Calculated properties

Q: What does r²SCAN+rVV10 give for a short-circuited IrAl(001)/Al0.67Sc0.33N(0001)/IrAl(001) capacitor with a wurtzite film and Ir-terminated electrodes (8 cation planes thick, ordered alloy with zigzag chains of the rarer cation, CsCl-type IrAl strained to fit the film, abrupt single-domain model, polarized from bottom to top, with one N moved from the film's outermost layer into the electrode at the top interface, one per 83 Å², neutral cell) (remark: not checked against measurements; the electrode is strained by up to 5.7%)?
A: The distance from the removed atom's site to the nearest scandium after ionic relaxation is 2.21 Å, the distance from the removed atom's site to the nearest iridium after ionic relaxation is 1.88 Å, the distance from the removed atom's site to the nearest aluminum after ionic relaxation is 2.03 Å, the relaxed nearest-neighbour distance from the displaced N to Ir is 2.06 Å and the relaxed nearest-neighbour distance from the displaced N to Al is 1.96 Å.